{"formula": "Si7C3Ge4", "sg": "P1", "case": "Sn substituting for Si (site 6 of 7), 1 in 14", "xc": "r2SCAN meta-GGA", "energy of substitution [eV]": 0.48}
{"formula": "tungsten iron boride (W2FeB2)", "sg": "P4/mbm, no. 127", "case": "nickel dopant on an iron site (Ni_Fe), site fraction 1/6", "xc": "PET-OMat-S (machine-learned potential)", "energy of substitution [eV]": 0.11}
{"formula": "NbPtSi", "sg": "Pnma", "case": "Ir substituting for Pt, 1 in 8", "xc": "HSE06 hybrid DFT", "remark": "doubtful: it includes the strain energy of another functional's geometry", "energy of substitution [eV]": -0.25}
{"formula": "Cr4VTe8", "sg": "P-3m1", "case": "Ti substituting for Cr (8-fold site), 1 in 8", "xc": "N12", "remark": "doubtful: it includes the strain energy of another functional's geometry", "energy of substitution [eV]": -1.60}
{"formula": "Au4Ag intermetallic", "sg": "I4/mmm, no. 139", "case": "indium dopant on a silver site (In_Ag), site fraction 1/5", "xc": "HSE06 hybrid DFT", "remark": "doubtful", "energy of substitution [eV]": -0.50}
{"formula": "SnGe2Te3", "sg": "Cm", "case": "Ga substituting for Ge (site 4 of 4), 1 in 12", "xc": "DFT (PBEsol)", "energy of substitution [eV]": -0.20}
{"formula": "Co2AlSi2", "sg": "P-3m1", "case": "Ru substituting for Co, 1 in 12", "xc": "HSE06 hybrid DFT", "energy of substitution [eV]": -0.14}
{"formula": "Sn4Si4C3Ge5", "sg": "P1, no. 1", "case": "bismuth dopant on a germanium site (Bi_Ge) (site 1 of 5), site fraction 1/10", "xc": "MACE-MPA-0 (machine-learned potential)", "energy of substitution [eV]": 0.88}
{"formula": "Ni2AuSn intermetallic", "sg": "I4/mmm, no. 139", "case": "lead dopant on a tin site (Pb_Sn), site fraction 1/8", "xc": "HSE06 hybrid DFT", "remark": "doubtful", "energy of substitution [eV]": 0.93}
{"formula": "TiNb2 intermetallic", "sg": "I4/mmm, no. 139", "case": "tantalum dopant on a titanium site (Ta_Ti), site fraction 1/9", "xc": "PET-OMAD-S (machine-learned potential)", "energy of substitution [eV]": -0.13}
{"formula": "hafnium niobium vanadium nitride (HfNb3V2N6)", "sg": "P3m1, no. 156", "case": "titanium dopant on a hafnium site (Ti_Hf), site fraction 1/4", "xc": "r2SCAN meta-GGA", "remark": "doubtful", "energy of substitution [eV]": -0.48}
{"formula": "A15 Mo3Si", "sg": "Pm-3n", "case": "Pt substituting for Si, 1 in 8", "xc": "HSE06 hybrid DFT", "energy of substitution [eV]": 0.92}